formula	system	functional	remark	lowest-energy charge state over the entire InAs bandgap [e]
In-site vacancy near the interface of HfO₂ atop In-terminated InAs(001)	0.2 Å into the InAs from interface 2, the lower cation-terminated (001) face of InAs against HfO2, at a site bonded to 2 As + 3 O	r²SCAN	one site in one model; shallow levels aren't counted; includes a wider rearrangement of the stack; the defect moves or rebonds away from this site	1